Simulation summary

- amorphous ZrO2 on amorphous Al2O3, interstitial H (charge +1; 5.1 Å into the amorphous ZrO2 from the interface; nearest its centre are H at 0.0 Å, O at 1.0 Å and O at 2.0 Å) in a stack: PBEsol on HSE06 geometries (remark: atoms' shifts narrowly missed their lab check; one small model of the interface; includes a wider rearrangement of the stack) initial-state shift in the 3d binding energy of one zirconium atom caused by the defect centered 3.6 Å away 0.08 eV, initial-state shift in the 1s binding energy of one oxygen atom caused by the defect centered 3.6 Å away 0.11 eV